Computed values

Q: What does r2SCAN molecular dynamics give for the recoil ejection of F from the surface of Si0.5Ge0.5(100)-(2×1), with one H on each dimer atom, then modified (H replaced by F: 3.3 per nm²) (momentum imparted along the outward normal to the topmost atom, F, held to the surface by 1 F-Si bond, 1.22 nm² surface cell at 0 K) (remark: not checked against measurements)?
A: The estimated residual outward kinetic energy of F after escape, for a recoil energy of 6.813 eV is 0.17 eV and the estimated residual outward kinetic energy of F after escape, for a recoil energy of 8.475 eV is 2.11 eV.

Task: estimate the r2SCAN+rVV10 result for iPrOH adsorbed on hydroxylated α-Al2O3(0001), with 15.3 bridging OH per nm² (coverage 0.73 per nm², intact).
Answer: sum of the net atomic Bader charges over the adsorbate -0.02 e and E_vac(after adsorption) − E_vac(before adsorption) 0.00 eV